{"formula": "InGaSSe", "sg": "P3m1", "case": "sheet, 4 layers", "xc": "PBE+D3(BJ)", "electron effective mass [mₑ]": 0.17}
{"formula": "Sn₃GeS₆Se₂", "sg": "P1, #1", "xc": "r²SCAN", "electron effective mass [mₑ]": 0.37}
{"formula": "LiCuAgTeS₃I", "sg": "P1, #1", "xc": "PBE", "electron effective mass [mₑ]": 0.39}
{"formula": "SnZnSe₂", "sg": "R3m, #160", "case": "nanosheet, 1-layer-thick film", "xc": "PBE+D3(BJ)", "remark": "doubtful", "electron effective mass [mₑ]": 0.44}
{"formula": "RbKH2In2B2P4O18", "sg": "P1", "xc": "PBEsol+D3(BJ)", "electron effective mass [mₑ]": 0.63}
{"formula": "Pb₄Hf₂TiSnO₁₂", "sg": "Imm2, #44", "xc": "PBE", "electron effective mass [mₑ]": 0.33}
{"formula": "ScAlO3", "sg": "R3c", "xc": "PBEsol", "remark": "doubtful", "electron effective mass [mₑ]": 2.67}
{"formula": "Sr2HfZrO6", "sg": "I4/m", "xc": "WC", "electron effective mass [mₑ]": 0.67}
{"formula": "YGaO₃", "sg": "R3̄c, #167", "xc": "WC", "electron effective mass [mₑ]": 0.52}
{"formula": "Sc₆AlIn₃N₁₀", "sg": "Amm2, #38", "xc": "r²SCAN", "electron effective mass [mₑ]": 0.33}
{"formula": "FeTaO₄", "sg": "Cmcm, #63", "xc": "r²SCAN", "electron effective mass [mₑ]": 1.59}
{"formula": "Ga₄Lu₃InO₁₂", "sg": "R3, #146", "xc": "PBEsol", "electron effective mass [mₑ]": 0.29}
{"formula": "BiScSb₂Se₂Te₄", "case": "nanosheet", "xc": "GLLB-SC", "electron effective mass [mₑ]": 0.18}
{"formula": "ScGe₂SbSe₅", "sg": "P3m1, #156", "xc": "rSCAN", "remark": "doubtful", "electron effective mass [mₑ]": 0.31}
{"formula": "NbOBrI", "sg": "C2", "xc": "PBE", "electron effective mass [mₑ]": 0.82}
{"formula": "Cd₂In₂AlGaO₈", "sg": "C2/m, #12", "xc": "revPBE+D3(BJ)", "electron effective mass [mₑ]": 0.19}
{"formula": "InSe", "sg": "R3m, #160", "case": "nanosheet, 1-layer-thick film", "xc": "PBE+D3(BJ)", "electron effective mass [mₑ]": 0.18}
{"formula": "ZrSn₂S₆", "sg": "C2/m, #12", "case": "nanosheet, 2-layer", "xc": "PBE+D3(BJ)", "electron effective mass [mₑ]": 1.09}
{"formula": "HfSn₃Se₂S₆", "sg": "C2/m, #12", "xc": "r2SCAN+rVV10", "electron effective mass [mₑ]": 0.52}
{"formula": "BiAsS₂I₂", "sg": "Pmc2₁, #26", "xc": "PBE+D3(BJ)", "electron effective mass [mₑ]": 0.40}
{"formula": "MgTiSnO₅", "sg": "Cmc2₁, #36", "xc": "PBEsol", "electron effective mass [mₑ]": 1.34}
{"formula": "Hf2PS2Cl", "sg": "Pm", "xc": "r²SCAN", "remark": "doubtful", "electron effective mass [mₑ]": 0.53}
{"formula": "CdCl2-type MgCl₂", "case": "nanosheet, 1-layer-thick film", "xc": "PBE+D3(BJ)", "electron effective mass [mₑ]": 0.41}
{"formula": "Y₂ScAl₂InN₆", "sg": "C2/m, #12", "xc": "vdW-DF-C09", "electron effective mass [mₑ]": 0.44}
{"formula": "NaLaCd₄P₄", "sg": "P2/m, #10", "xc": "PBEsol", "remark": "doubtful", "electron effective mass [mₑ]": 0.24}
{"formula": "HfGe₅N₄O₆", "sg": "Cm, #8", "xc": "PBEsol", "electron effective mass [mₑ]": 0.25}
{"formula": "InSbSe₃", "sg": "R3m, #160", "case": "nanosheet, 1-layer-thick film", "xc": "r2SCAN+D4", "electron effective mass [mₑ]": 0.15}
{"formula": "Mg₆CdHgZn₄O₁₂", "sg": "P1, #1", "xc": "PBEsol", "electron effective mass [mₑ]": 0.24}
{"formula": "In₄AsPO₁₀", "sg": "P1, #1", "xc": "LDA", "electron effective mass [mₑ]": 0.62}
{"formula": "Ga₃Al₂P₄As", "sg": "Imm2, #44", "xc": "PBE", "remark": "doubtful", "electron effective mass [mₑ]": 0.38}
{"formula": "ordered WSe₁.₅Te₀.₅", "sg": "C2/m, #12", "case": "nanosheet, 2-layer", "xc": "PBE+D3(BJ)", "electron effective mass [mₑ]": 0.61}
{"formula": "Mg₂ZnCl₆", "sg": "C2/m, #12", "xc": "PBE+D3", "electron effective mass [mₑ]": 0.52}